DFT results

* MgBaLi4Te4 in P2/m: HSEsol heat of formation -1.3 eV/atom
* CoO(OH)·H2O in P1, no spin: r2SCAN+rVV10 computed direct gap E_g^dir 2.14 eV